Simulation summary

Zr3IrCu2 [Cmmm] | DFT (r2SCAN) | mean Bader charge on zirconium atoms: 1.44 e | mean Bader charge on iridium atoms: -2.16 e | mean Bader charge on copper atoms: -1.09 e
Na6ZnSn2 [C2/m] | DFT (r2SCAN) | mean Bader charge on sodium atoms: 0.76 e | mean Bader charge on zinc atoms: -0.57 e | mean Bader charge on tin atoms: -2.00 e
K2PdSe2 [Immm] | r2SCAN+rVV10 | mean Bader charge on potassium atoms: 0.79 e | mean Bader charge on palladium atoms: 0.04 e | mean Bader charge on selenium atoms: -0.81 e
Sc6SiP2Te3 [C2/m] | DFT (r2SCAN) | mean Bader charge on scandium atoms: 1.62 e | mean Bader charge on silicon atoms: -1.98 e | mean Bader charge on phosphorus atoms: -1.93 e | mean Bader charge on tellurium atoms: -1.30 e
Na3PTe4 [I-43m] | r2SCAN+rVV10 | mean Bader charge on sodium atoms: 0.85 e | mean Bader charge on phosphorus atoms: -0.23 e | mean Bader charge on tellurium atoms: -0.58 e
Ti6Al2O [Fm-3m] | DFT (r2SCAN) | mean Bader charge on titanium atoms: 0.67 e | mean Bader charge on aluminum atoms: -1.23 e | mean Bader charge on oxygen atoms: -1.55 e
CuNiRhF6 [P42nm] | r2SCAN+U | mean Bader charge on copper atoms: 1.14 e | mean Bader charge on nickel atoms: 1.50 e | mean Bader charge on rhodium atoms: 1.51 e | mean Bader charge on fluorine atoms: -0.69 e
Ca2YbCu2O4Br2 [I4/mmm] | r2SCAN+U+rVV10 | mean Bader charge on calcium atoms: 1.58 e | mean Bader charge on ytterbium atoms: 1.95 e | mean Bader charge on copper atoms: 0.88 e | mean Bader charge on oxygen atoms: -1.32 e | mean Bader charge on bromine atoms: -0.79 e
Nb6Mo5Cr [Immm] | DFT (r2SCAN) | mean Bader charge on niobium atoms: 0.55 e | mean Bader charge on molybdenum atoms: -0.64 e | mean Bader charge on chromium atoms: -0.10 e
CoRu3Ir12 [P4/mmm] | DFT (r2SCAN) | mean Bader charge on cobalt atoms: 0.60 e | mean Bader charge on ruthenium atoms: 0.38 e | mean Bader charge on iridium atoms: -0.15 e
MnO(PO4) [C2/c] | r2SCAN+U | mean Bader charge on manganese atoms: 2.12 e | mean Bader charge on phosphorus atoms: 3.89 e | mean Bader charge on oxygen atoms: -1.20 e
MgNbOsGa [F-43m] | DFT (r2SCAN) | mean Bader charge on magnesium atoms: 1.59 e | mean Bader charge on niobium atoms: 0.76 e | mean Bader charge on osmium atoms: -2.10 e | mean Bader charge on gallium atoms: -0.25 e
ScZr3Fe8 [R3m] | DFT (r2SCAN) | mean Bader charge on scandium atoms: 1.44 e | mean Bader charge on zirconium atoms: 1.31 e | mean Bader charge on iron atoms: -0.67 e
Sc12Fe6Ga [Im-3] | DFT (r2SCAN) | mean Bader charge on scandium atoms: 1.19 e | mean Bader charge on iron atoms: -1.89 e | mean Bader charge on gallium atoms: -2.62 e
ThAsS [P4/nmm] | DFT (r2SCAN) | mean Bader charge on thorium atoms: 2.09 e | mean Bader charge on arsenic atoms: -0.75 e | mean Bader charge on sulfur atoms: -1.34 e
V2Co2Pt [P4/mbm] | DFT (r2SCAN) | mean Bader charge on vanadium atoms: 1.15 e | mean Bader charge on cobalt atoms: -0.66 e | mean Bader charge on platinum atoms: -0.99 e